formula & case & functional & remark & result \\
\hline
amorphous SiO2 surface model (OH coverage = 4.1 nm⁻²) & band of the Si-O stretch of OH bonded to Si (2 modes per cell) at the reacting site before the step O-H* + (O)2Hf(NEtMe)2* → (O)3Hf(NEtMe)* + HNEtMe (earlier: Hf(NEtMe)4 binds at O-H and loses NEtMe as HNEtMe, then the grafted group loses NEtMe as HNEtMe to another O-H), slab model with a cell area of 1.5 nm² & DFT-PBEsol & such values missed their lab check in r2SCAN+rVV10; one small patch, and a learned potential made the glass & intensity-weighted band centre (harmonic) 976 1/cm \\
β-Si3N4(0001) (NH2: 6.0 nm⁻², NH: 6.0 nm⁻²) & band of the wag of NH2 bonded to Hf and Si (mixed with the twist of NH2 bonded to Hf and Si; the highest in wavenumber of 3 such; one mode per cell) at the reacting site before the step N-HfCl3* + N2H4 → N-HfCl2(NHNH2)* + HCl (earlier: HfCl4 binds at N-H and loses Cl as HCl), slab model with a cell area of 1.5 nm² & r2SCAN+rVV10 & such values missed their lab check in r2SCAN+rVV10 & band position (harmonic approximation) 950 1/cm \\
hydrogen-terminated silicon (100)-(2×1) with one hydrogen atom at each end of every dimer & band of the symmetric C-H stretch of CH3 bonded to C (one mode per cell) at the reacting site after the step Si-H* + Ru(EtCp)(dmpd) → Si-Ru(EtCp)* + Hdmpd (dmpd = 2,4-dimethylpentadienyl), slab model with a cell area of 1.2 nm² & r2SCAN+rVV10 & the product may have lower forms & band position (harmonic approximation) 3013 1/cm; anharmonic wavenumber estimated from a Morse potential 2885 1/cm; harmonic frequency with H replaced by D 2166 1/cm \\